Within PBEsol, B2 CoAl (ε_[111] = +3%, uniaxial) is found to have a lowest optical phonon at the zone centre (negative if imaginary) of 298.1 cm⁻¹.
Within LDA, rhombohedral Cu₃CoN (R3m, rhombohedral) is found to have a magnetic moment of 0.00 μB/atom.
cubic Pb₂NiWO₆ (Fm3̄m, cubic) was studied in PBE+U, where its formation energy equals -1.75 eV/atom.
Within MEAM (force field), SiC (R-3m) (+1.6% uniaxial strain along [11-20], other dimensions held) is found to have a lowest optical phonon at the zone centre (negative if imaginary) of 323.6 cm⁻¹.